| formula | case | functional | remark | result |
|---|---|---|---|---|
| HfO2 (amorphous, 6.7 surface OH per nm²) | C atom (in C12H29N3Ta; bonded to N and 3 C) of the adsorbed product of the step O-H* + Ta(NtBu)(NEt2)3 → O-Ta(NtBu)(NEt2)2* + HNEt2, coverage 0.84 × 10¹⁴ cm⁻² | r2SCAN+rVV10 | one small patch, and a learned potential made the glass; the product may have lower forms | C–N bond length 1.44 Å; shortest C–C bond 1.53 Å; longest C–C bond 1.54 Å; height z (z = 0 at the top heavy atom of the adsorbate-free surface) 0.3 Å |
| Al2O3(0001) (α phase, clean surface) | C atom (bonded to N and 3 C) of intact adsorbed Ta(NtBu)(NEt2)3, coverage 0.73 × 10¹⁴ cm⁻² | r2SCAN+rVV10 | partly dissociated, with a bond stretched by over 18% | C–N bond length 1.45 Å; carbon–carbon bond length 1.54 Å; height z (z = 0 at the top heavy atom of the adsorbate-free surface) 3.7 Å |